Computed values

PBEsol predicts that tetragonal ScPb$_2$TaO$_6$ (I4/m, tetragonal) (at 6 GPa) has an enthalpy difference with respect to the Fm$\bar{3}$m structure of -22.46 meV atom⁻¹.